crystal & space group & system & functional & result \\
\hline
La2SbSe & - & (11-20) film, about 9 Å thick ({110} on the underlying cubic axes) & SOGGA & D(E) averaged from about 0.2 eV below to about 0.2 eV above E$_F$ 0.509 states/eV per atom \\
orthorhombic SnGe$_{11}$ & Pmm2 & neutral Sn$_{\mathrm{Ge}}$ center (site 5 of 7), 24 atoms per supercell & r²SCAN & average outward breathing displacement of the defect's nearest neighbours 0.124 angstrom; displacement d$_{max}$ of the most displaced host atom 0.135 angstrom \\